Computed values

HSE06 run on Al3Ga2Sb2As3 in Cm (remark: doubtful: it includes the strain energy of another functional's geometry) finished: energy of mixing from Al5Sb2As3 and Ga5Sb2As3 in the Cm structure = -10.14 meV/atom